DFT results

Task: estimate the ωB97X-D3(BJ) result for gaseous TiCl4(PH3)⁻ (doublet, anion of: tetrachloro(phosphine)titanium).
Answer: max. bond angle Cl-Ti-P 175 °